First-principles data

Crystal; Symmetry; Case; Theory; Remark; Harmonic mean of the directional hole effective masses [mₑ]
TaHf2LaO8; I-4; -; GGA-PBE; doubtful; 2.157
CsAlO2; Fd-3m; -; GGA-PBEsol; doubtful; 1.671
ordered Sn0.25Ge0.75O2; Cmmm; -; GLLB-SC; -; 2.182
ordered ZrS1.5Se0.5; -; sheet, biaxial in-plane strain ε = +1.6%; r²SCAN; doubtful; 1.410